Simulation summary

When an unsaturated Ga bond with As_2O back-bonds near the interface of Al2O3 on cation-terminated In0.5Ga0.5As(001) (0.5 Å into the In0.5Ga0.5As from interface 1, the upper cation-terminated (001) face of In0.5Ga0.5As against Al2O3, total charge 0, reaction: among the atoms of Ga• + NH3, a step that breaks N-H and forms Ga-H and Al-O) is calculated with LC-ωPBE (remark: one path at one site in one model; an end point may not be fully relaxed; not checked against measurements), the IS energy referenced to the separated reactants, neutral dangling bond and gas-phase NH3 is -0.38 eV.